DFT results

crystal; space group; functional; formation enthalpy [eV/atom]
NaLiTe2; #156; PET-OMAD-S (machine-learned potential); -0.66